We ran rev-vdW-DF2 on the band of the skeletal bend at CH bonded to two C and Ru (mixed with the antisymmetric Ru-C stretch of CH bonded to two C and Ru; 2 modes per cell) at the reacting site after the step O-H* + RuCp2 → O-Ru(C5H5)* + CpH on hydroxylated monoclinic HfO2(-111), with 2.3 terminal OH and 2.3 bridging OH per nm² (1.3 nm² cell) (remark: not checked against measurements; the product may have lower forms) and found that its IR band intensity per simulation cell (electric field along the surface normal) is 8.2 km/mol.